a free-standing (011) slab of polar orthorhombic (Pca21) HfO₂ with 8 cation layers (polar axis c, 1×2 cell, with 1 × (O²⁻ added on the positive face and O²⁻ taken off on the negative face) per 74 Å² cell) was studied in r2SCAN+rVV10 (remark: not checked against measurements), where its effective coordination number CN_eff for cation plane 1, starting from the surface with positive polarization charge equals 5.2, its effective coordination number CN_eff for cation plane 2, starting from the surface with positive polarization charge equals 6.8, its effective coordination number CN_eff for cation plane 3, starting from the surface with positive polarization charge equals 6.9, its effective coordination number CN_eff for cation plane 4, starting from the surface with positive polarization charge equals 6.8, its effective coordination number CN_eff for cation plane 5, starting from the surface with positive polarization charge equals 6.8 and its effective coordination number CN_eff for cation plane 6, starting from the surface with positive polarization charge equals 6.6.
Within r2SCAN+rVV10, a free-standing (111) slab of polar orthorhombic (Pca21) Hf₀.₅Zr₀.₅O₂ with 4 cation layers (polar axis c, Hf and Zr in alternate planes, 1×2 cell, with 1 × (O²⁻ added on the positive face and O²⁻ taken off on the negative face) per 91 Å² cell) (remark: not checked against measurements) is found to have an effective coordination number CN_eff for cation plane 1, starting from the surface with positive polarization charge of 5.5, an effective coordination number CN_eff for cation plane 2, starting from the surface with positive polarization charge of 6.5, an effective coordination number CN_eff for cation plane 3, starting from the surface with positive polarization charge of 6.7 and an effective coordination number CN_eff for cation plane 4, starting from the surface with positive polarization charge of 5.6.
a free-standing (111) slab of polar orthorhombic (Pca21) ZrO₂ with 5 cation layers (polar axis c, with 1 × (NH2⁻ added on the positive face and H⁺ added on the negative face) per 46 Å² cell) was studied in r2SCAN+rVV10 (remark: not checked against measurements), where its effective coordination number CN_eff for cation plane 1, starting from the surface with positive polarization charge equals 6.0, its effective coordination number CN_eff for cation plane 2, starting from the surface with positive polarization charge equals 6.7, its effective coordination number CN_eff for cation plane 3, starting from the surface with positive polarization charge equals 6.8, its effective coordination number CN_eff for cation plane 4, starting from the surface with positive polarization charge equals 6.7 and its effective coordination number CN_eff for cation plane 5, starting from the surface with positive polarization charge equals 5.8.
a free-standing fluorite (Fm-3m) CeO₂(100) slab with 2 cation layers (bare) was studied in r2SCAN+rVV10 (remark: not checked against measurements; it may have no barrier to the lower form; only metastable), where its effective coordination number (ECoN) of cation layer 1 from the higher-vacuum-level surface equals 5.4 and its effective coordination number (ECoN) of cation layer 2 from the higher-vacuum-level surface equals 5.2.
a free-standing (001) film of 6 cation layers cut from anatase (I41/amd) TiO2 (2×2 cell, with 1 × (O replaced by 2 F) on each face per 57 Å² cell) was studied in r2SCAN+rVV10 (remark: not checked against measurements), where its effective coordination number (ECoN) of cation layer 1, counted from the surface (average of the two surfaces) equals 4.5, its effective coordination number (ECoN) of cation layer 2, counted from the surface (average of the two surfaces) equals 5.9 and its effective coordination number (ECoN) of cation layer 3, counted from the surface (average of the two surfaces) equals 6.0.
a free-standing (110) film of 12 cation layers cut from zinc blende (F-43m) AlN (indexed on a 4.4 × 4.4 × 4.4 Å cell, bare) was studied in r2SCAN+rVV10 (remark: not checked against measurements), where its effective coordination number (ECoN) of cation layer 1, counted from the surface (average of the two surfaces) equals 3.0, its effective coordination number (ECoN) of cation layer 2, counted from the surface (average of the two surfaces) equals 4.0, its effective coordination number (ECoN) of cation layer 3, counted from the surface (average of the two surfaces) equals 4.0, its effective coordination number (ECoN) of cation layer 4, counted from the surface (average of the two surfaces) equals 4.0, its effective coordination number (ECoN) of cation layer 5, counted from the surface (average of the two surfaces) equals 4.0 and its effective coordination number (ECoN) of cation layer 6, counted from the surface (average of the two surfaces) equals 4.0.